Crystal  Space group  Functional  Result
In2Ga2AlAs5  Imm2  r2SCAN  crystal density 5.130 g cm⁻³; average nearest-neighbour interatomic distance 2.487 Å; cell length a 4.128 Å; b 20.71 Å; unit-cell edge length c 5.837 Å; ⟨d⟩ from the As site to its 4 NNs 2.533 Å
rhombohedral Cs<sub>3</sub>Au<sub>3</sub>P<sub>2</sub>  R-3m  PBEsol  average electron effective mass 0.44 m0
hexagonal Dy<sub>2</sub>Ni<sub>2</sub>Te  P-6m2  LDA+U+SOC  net spin moment 2.06 μ_B/atom
trigonal Ti<sub>3</sub>MoCu<sub>2</sub>  P-3m1  r2SCAN  theoretical VBM–CBM gap 0.00 eV
tetragonal Zn<sub>2</sub>PtAg  P4/mmm  PBEsol  softest optical mode frequency at q = 0 (negative if unstable) 71.23 cm-1; phonon resistivity ρ<sub>ph</sub> perpendicular to c at T = 300 K 5.671 micro-ohm cm; phonon-limited electrical resistivity ρ<sub>c</sub> at 300 K 3.779 micro-ohm cm; λ<sub>e</sub>-ph 0.205; electron MFP at 300 K 26.03 nm
LaIrGe  P63/mmc  HSE03+SOC  density of states within about 0.2 eV of the Fermi energy 0.727 states/eV per atom
Ba3In2As4  C2/c  r²SCAN+D4  m<sub>h</sub>* (harmonic average over directions) 0.337 m0
tetragonal BaZnGeSi<sub>2</sub>  I-4m2  LDA  theoretical VBM–CBM gap 0.00 eV